Calculated properties

We ran DFT (PBEsol) on the band of the symmetric C-H stretch of CH3 bonded to C (2 modes per cell) at the reacting site after the step O-AlMe(OiPr)* + H2O → O-Al(OH)(OiPr)* + CH4 (earlier: AlMe2(OiPr) monomer binds at O-H and loses Me as CH4) on amorphous InGaZnO₄ surface with 6.9 OH groups per nm² (slab model with a cell area of 1.2 nm²) (remark: such values missed their lab check in r2SCAN+rVV10; one small patch, and a learned potential made the glass; the product may have lower forms) and found that its intensity-weighted band centre (harmonic) is 2932 cm^-1.
We ran HSE06 on r²SCAN geometries on an O atom (bonded to 2 In and 1 Zn; 2.75 Å from the defect) at interstitial H (charge -1; as H on metal; nearest metals Zn at 1.6 Å, In at 1.9 Å, Zn at 2.7 Å, Zn at 3.0 Å and Zn at 3.1 Å) in indium zinc oxide (amorphous, 1 In per 3 Zn) (remark: such values missed their lab check; a learned potential made the glass; usually not the lowest form at this charge) and found that its electric quadrupole coupling constant C_Q of the O-17 nucleus is 5.02 MHz.
When the etch step (*Ge)Ge(OH)3 + HF(g) → *GeH + GeF(OH)3(g) (HF breaking the last Ge-Ge back bond; once the site has reacted with 2 H2O) on (111)-oriented germanium in which every top surface atom carries one H atom (lateral cell size: 1.25 nm²) is calculated with r²SCAN+rVV10 (remark: its k-points omit Γ, so the gap may be too wide; may include the relief of strain in an etched pit), the vacuum-referenced energy of the slab's highest occupied state after reaction and desorption of any volatile product is -4.71 eV and the position of the slab's lowest empty electronic level after the step and loss of any gaseous product (vacuum level set to zero) is -3.15 eV.
We ran optB88-vdW//rev-vdW-DF2 on the reaction (CH3)3CNH2* → (CH3)3CNH* + H* on Mo(110) precovered with 2.7 CH2CHCH2 per nm² (1.12 nm² cell) (remark: the same calculation in rev-vdW-DF2 missed its lab check on clean surfaces' barriers; the barrier may be too high, as the path starts above the reactants' lowest state; any barrier to entering the layer is left out) and found that its transition-state energy referenced to the vapour-phase reactant is -0.16 eV.
We ran PBEsol on HSE06 geometries on a chromium-on-aluminum substitution in Al1 N1 (charge 0, spin 3/2, about Cs symmetry, nucleus: Al with 4 N at 1.85 to 1.90 Å, 3.15 Å from the atom with the most spin, mean of 2 alike) (remark: the isotropic part lacks core polarization) and found that its isotropic component of the aluminum-27 hyperfine interaction is 6.87 MHz and its axial part b of the aluminum-27 hyperfine interaction (A∥ = A_iso + 2b) is 0.55 MHz.
We ran PBEsol on HSE06 geometries on a fluorine-on-oxygen substitution paired with an aluminum-on-titanium substitution in antiferrodistortive SrTiO₃ (charge +1, spin 1/2, on the O site with 4 Sr and 2 Ti at a mean 2.49 Å, about C1 symmetry, nucleus: O with 1 Al at 1.88 Å, 1 Ti at 1.90 Å and 3 Sr at 2.75 to 2.80 Å, 2.71 Å from the atom with the most spin) (remark: some of the distortion may be the host's own) and found that its isotropic part of the ¹⁷O hyperfine tensor is -1.39 MHz, its uniaxial hyperfine constant b of the oxygen-17 nucleus (A∥ = a + 2b) is -5.15 MHz, its oxygen-17 quadrupole coupling constant (QCC) is -0.84 MHz and its Voronoi spin population of the atom is 0.032 electrons.
When the band of the Mo-O stretch of O bonded to Ir and Mo (one mode per cell) at the reacting site after the step MoO2Cl2 → MoOCl2* + O* on clean (111) surface of iridium (slab model with a cell area of 1.0 nm²) is calculated with DFT (PBEsol) (remark: the product may have lower forms), the mean internuclear distance r of the bonds taking part in the stretch is 1.748 Å.
When the band of the symmetric Ir-C stretch of CH bonded to two C and Ir (mixed with the skeletal bend at CH bonded to two C and Ir; one mode per cell) at the reacting site after the step O-H* + Ir(EtCp)(cod) → O-Ir(cod)* + EtCpH (cod = 1,5-cyclooctadiene) on Q³ α-cristobalite SiO₂(101) surface (4.9 SiOH nm⁻²) (slab model with a cell area of 1.6 nm²) is calculated with DFT (PBEsol) (remark: not checked against measurements; another conformer than in r2SCAN+rVV10; the product may have lower forms), the IIR per cell (E ⊥ surface) is 0.6 km/mol.
We ran r²SCAN on HSE06 geometries on C on O's site next to Nb on Hf's site in monoclinic HfO2 in P21/c (charge +2, spin 1/2, on the O site with 3 Hf at a mean 2.08 Å, about C1 symmetry, nucleus: Hf with 7 O at 2.02 to 2.24 Å, 3.1 Å from the atom with the most spin) (remark: hardly checked against measurements for such a metal; the isotropic part lacks core polarization) and found that its isotropic component of the ¹⁷⁷Hf hyperfine tensor is 29.6 MHz and its dipolar ¹⁷⁷Hf hyperfine coupling constant T (A∥ = a_iso + 2T) is 1.95 MHz.
When SnSSe stacked AbC BaC on a SnS₂ layer, its Se side down and S side up (Se-Sn-S) (bottom-up stacking notation, uppercase anions, strained into a commensurate 1×1 cell) is calculated with HSE06 on r²SCAN+rVV10 geometries (remark: not checked against measurements), the energy of the valence band top at the Gamma point measured from the vacuum level above is -6.777 eV, the layer-resolved VBM weight (layer 1, numbered bottom to top) is 0.00 %, the layer-resolved VBM weight (layer 2, numbered bottom to top) is 100 %, the CBM energy at the M point referenced to the top-surface vacuum level is -5.336 eV, the fraction of the CBM state localized on layer 1 from the bottom is 87 % and the fraction of the CBM state localized on layer 2 from the bottom is 13 %.
We ran DFT (PBEsol) on perovskite-phase CaTiO₃ with 1 indium and 1 tantalum co-substituted for titanium in every 8 formula units (lowest-energy config. found, stress = 0, SG P1, pseudocubic a ≤ b ≤ c) (remark: the same calculation in PBEsol on the r2SCAN+rVV10 structure missed its lab check) and found that its ε∞ along a is 5.63, its optical dielectric constant along the b axis is 5.59 and its c-axis electronic dielectric constant is 5.54.
We ran HSE06 hybrid DFT on an O vacancy with added 2 H near the interface of SiO2 on relaxed Si0.25Ge0.75(001) (z = 0.0 Å into amorphous SiO₂, with z = 0 at interface 1) (remark: one site in one model; the passivant doesn't stay bonded at the defect) and found that its total spin magnetic moment (q = +2) is 0.00 μ_B.
We ran HSE06-D3(BJ)//r²SCAN+rVV10 on the etch step (*N)3SiF + HF(g) + HF(g) → (*N)2SiF2 + *NH + HF(g) (HF breaking the Si-N back bond, with a second HF as the proton's relay) on NH₂/NH-terminated a-Si₃N₄ (4.3 NH₂ nm⁻², 4.3 NH nm⁻²) (attack on the 1.74 Å bond of the Si with pre-reaction bonds to F (1.61 Å) and N (1.74, 1.74, 1.75 Å), in a cell of 1.16 nm²) (remark: not checked against measurements; a proton is already shared or passed in the adsorbed state; one patch of a glass that a learned potential made; one site of one small amorphous model; the surface is metastable, as it has a lower form) and found that its coadsorption energy E_coads of both reactant molecules (negative = bound) is -1.68 eV.
When the O atom (of those within 4 Å) whose 1s level changes most at an O vacancy (charge +2) in amorphous In-Zn oxide (In:Zn = 1:1) is calculated with r²SCAN with half a core hole (remark: such values missed their lab check; a learned potential made the glass; some sites aren't minima in HSE06; some sites include a lasting rearrangement of the glass), the 32-site average of the O K-shell photoabsorption threshold Eth (0.25 Mb crossing, 1 eV smearing, calibrated to the experimental ZnO peak position) is 531.19 eV, the minimum O K-edge absorption onset over 32 sites (cross-section threshold 0.25 Mb, 1 eV broadening, calibrated to the measured ZnO peak) is 530.00 eV, the O K-edge XANES onset energy (maximum across 32 sites, 0.25 Mb cross-section criterion, 1 eV broadening, energy scale aligned with the measured ZnO peak) is 531.97 eV, the 1σ scatter of the O K-edge XAS onset over 32 sites is 0.44 eV, the mean E_onset at the O K edge (9 sites bonded to 2 In + 2 Zn, threshold 0.25 Mb, broadening 1 eV, calibrated to expt. ZnO peak) is 531.29 eV and the mean O K-edge absorption onset over the 4 sites bonded to 3 In (cross-section threshold 0.25 Mb, 1 eV broadening, calibrated to the measured ZnO peak) is 530.85 eV.
We ran HSE06 hybrid DFT on an O vacancy near the interface of amorphous HfO2 on amorphous SiO2 (model 2) (2.6 Å into the amorphous HfO2 from interface 1, total charge 0, reaction: the O vacancy + H2 → 2 H on its cations) (remark: one path at one site in one model; the products have a lower arrangement; not checked against measurements) and found that its ETS − EFS is 2.48 eV and its EFS − EIS is -1.86 eV.
When the transition state of the gas-phase silylation Ni(CH2CHCH2)Cp + SiHCl3 → Ni(SiCl3)Cp + CH3CHCH2 (singlet PES) is calculated with ωB97X-D3(BJ), the incipient H–C bond distance is 1.69 Å and the Mayer bond index for the forming H-C bond is 0.22.
When an S atom (bonded to 4 F, and to 2 Ru of the surface) of intact adsorbed SF4 on O(2×2)/Ru(0001) surface with hcp-site O at 1/4 ML coverage (coverage 0.99 × 10¹⁴ cm⁻²) is calculated with r²SCAN on r²SCAN+rVV10 geometries (remark: at best metastable, as a reacted form is lower; a bond of the surface opens), the ground-state Bader charge of S is 1.86 e, the final-state Bader charge of S, including the core-hole charge is 1.28 e and the gain in QTAIM electron population of the adsorbate due to the core hole (exaggerates the charge transfer) is 1.01.
When an aluminum-on-hafnium substitution paired with an aluminum-on-hafnium substitution in ordered Hf₀.₅Zr₀.₅O₂ in Pc (polar orthorhombic phase, Hf and Zr in alternate (001) planes, charge -1, spin 1/2, about C1 symmetry, nucleus: O with 1 Al at 2.03 Å, 1 Hf at 2.05 Å, 1 Zr at 2.18 Å and 1 O at 2.24 Å, 2.24 Å from the atom with the most spin) is calculated with PBEsol on HSE06 geometries (remark: this charge is never the stable one), the isotropic part of the ¹⁷O hyperfine tensor is -49.0 MHz, the uniaxial hyperfine constant b of the oxygen-17 nucleus (A∥ = a + 2b) is -43.5 MHz, the oxygen-17 quadrupole coupling constant (QCC) is -3.39 MHz and the Voronoi spin population of the atom is 0.277 electrons.
When a silver-on-aluminum substitution in ordered In₀.₇₅Al₀.₂₅As in P-43m (ordered alloy, chemical potentials referenced to the elemental phases) is calculated with rev-vdW-DF2 with HSE06 band edges (remark: not checked against measurements), the formation energy for EF in the middle of the band gap is 2.71 eV and the stable charge state q at midgap EF is -1 e.
When Ge–Si bond cleavage in GeH(SiH₃)₂-SiH₃ (a cluster model of SiGe) by aqueous F⁻ in the presence of NH₄⁺ (adduct-free direct pathway, 1 M etchant as a preformed complex, 3 added explicit waters) is calculated with r²SCAN-D4/SMD//B3LYP-D4 (remark: this method missed its lab check; the change with temperature is unreliable; ωB97M-V's barriers for Ge and SiGe are far above those from measured etch rates), the decadic logarithm of the Eyring–Polanyi rate per bond in s⁻¹ at 80 °C with the pre-formed etchant complex at 1 mol dm⁻³ is -15.6.
When one excess Ar atom in Co1 Si2 in Fm-3m (in a Co site, the original Co pushed off it) is calculated with r2SCAN meta-GGA (remark: not checked against measurements; may not be converged with the cell's size; probably only metastable against splitting into two defects), the formation energy relative to the most stable Ar site in the extreme Co-rich limit, where a native defect has zero formation energy is 0.24 eV, the formation energy relative to the most stable Ar site in the extreme Si-rich limit, where a native defect has zero formation energy is 1.18 eV and the E_f − E_f,min for Ar sites at mid-range chemical potentials is 0.71 eV.
When a surface O atom (bonded to Zn, and to Si of the adsorbate; accepting an H bond from O; 0.6 Å above the adsorbate-free surface's top heavy atom) beside reacted trisilylamine (split into H8NSi3 (on O and Zn) and H (on Zn)) on hydroxylated (0001) slab of wurtzite ZnO (bridging OH: 5.6 nm⁻²) (coverage 0.92 × 10¹⁴ cm⁻²) is calculated with r²SCAN on r²SCAN+rVV10 geometries (remark: the slab has an unscreened polarization field; other products may be lower), the ground-state Bader charge of O is -1.51 e and the final-state Bader charge of O, including the core-hole charge is -0.88 e.
We ran r²SCAN with HSE06 band edges on Ir on Sc's site in cubic Sc2O3 in Ia-3 (on the 8a site with 6 O neighbours at a mean 2.12 Å, in the growth that favours it most, with chemical potentials relative to the elements of 0 eV for Ir and -7.52 eV for Sc) (remark: an unsure finite-size correction; not checked against measurements) and found that its energy of formation for net charge -4 with the electron chemical potential at the VBM is 19.84 eV.
When the gas-phase silylation RuCl4 + SiHCl3 → Ru(SiCl3)Cl3 + HCl is calculated with transition-state theory with Eckart tunneling on ωB97M-V//ωB97X-D3(BJ) (remark: not checked against measurements; a ground state's spin is unsure), the log₁₀[k∞(100 °C)/(cm³ molec⁻¹ s⁻¹)] is -29.9, the log₁₀[k∞(200 °C)/(cm³ molec⁻¹ s⁻¹)] is -26.6, the log₁₀[k∞(300 °C)/(cm³ molec⁻¹ s⁻¹)] is -24.5 and the log₁₀[k∞(400 °C)/(cm³ molec⁻¹ s⁻¹)] is -22.9.
When a carbon-on-sulfur substitution in ordered ZnSe₀.₂₅S₀.₇₅ in P-43m (chemically ordered alloy) is calculated with DD-RSH-CAM, the double acceptor level (-/2-) above Ev is 2.39 eV and the double acceptor level (-/2-) below Ec is 1.32 eV.
We ran RPBE//rev-vdW-DF2 on N₂H₄* → NH₂NH* + H* on acac-precovered Rh(211) (1.7 acac/nm²) (1.78 nm² cell, acac: acetylacetonate) (remark: not checked against measurements) and found that its reaction energy relative to isolated adsorbed species, without coadsorbate interactions is -0.09 eV.
We ran HSE06 on r²SCAN geometries on a vacancy on the In sublattice at the P core of the Lomer edge dislocation in In1 P1 in F-43m (Burgers vector 1/2⟨110⟩, line along ⟨110⟩, glide plane (001), core structure: 5/7 ring, one defect per 16.7 Å of line) (remark: not checked against measurements; the crystal between the cell's cores is strongly sheared; a neighbour fills the vacancy at the core or in the bulk) and found that its equilibrium charge state q at the dislocation core for EF = E_VBM + Eg/2 is 1 e, its most stable charge state in the bulk with the Fermi level at mid-gap is 1 e, its bulk defect level (+3/+1) above Ev is 0.39 eV and its bulk defect level (+1/-3) above Ev is 1.08 eV.
We ran HSE06 hybrid DFT on La on Zr's site next to Nb on Zr's site in monoclinic ZrO2 in P21/c (charge -1, spin 1/2, about C1 symmetry, nucleus: Nb with 7 O at 1.98 to 2.29 Å, part of the defect and with the most spin) (remark: transition-metal guests' couplings missed their lab check; much of the isotropic part may be the PAW potential's error; the PAW potential put a test molecule's isotropic part far off; the orbital term is left out, and may be large) and found that its isotropic hyperfine parameter a(⁹³Nb) is -253 MHz.
We ran r2SCAN meta-GGA on Si_Hf near the a-HfO₂/a-In₃GaZn₂O₈ interface (distance to interface 1 = 0.2 Å, in a-In₃GaZn₂O₈, O coordination number 6) (remark: one site in one model; a metastable level in HSE06; the glass itself may hold the carrier; involves a charge at which the stack's own anions bond to each other; not converged with the cell's size; the same calculation in HSE06 missed its lab check) and found that its ε(+2/+1) − E_VBM, a-In₃GaZn₂O₈ is 0.46 eV.
When a 4-atom Nb cluster on hydroxylated α-Al2O3(0001), with 15.3 bridging OH per nm² (lowest form found, unreacted with the surface) is calculated with DFT (PBEsol) (remark: the same calculation in r2SCAN+rVV10 missed its lab check; may include a change of the surface itself; rests on an intact structure that is metastable against reacting with the surface), the energy cost of splitting off one atom as an isolated adatom is 4.50 eV.
We ran r²SCAN+rVV10 on HfO₂ (orthorhombic, Pca21, polar) with 3.12% of the anions replaced by N and 3.12% by H (fully relaxed Hf₃₂O₆₀N₂H₂ supercell) and found that its effective coordination number of hafnium is 6.8, its average length of bonds to Hf is 2.132 Å, its effective coordination number of oxygen is 3.4, its average length of bonds to O is 2.131 Å, its effective coordination number of nitrogen is 3.9 and its average length of bonds to N is 2.097 Å.
We ran PBEsol + Kubo-Greenwood on randomly placed interstitial O atoms in CoAl in Pm-3m (2.8 per 100 lattice sites, begun with parallel moments, atoms at rest, averaged over directions, two spin channels in parallel) (remark: not checked against measurements; spin mixing could raise it; the interstitials may not be on their most stable site; another site could change it twofold or more) and found that its residual resistivity ρ0 is 98.4 μΩ·cm and its ρ_res/c (c = defect concentration) is 35 μΩ cm per % of sites.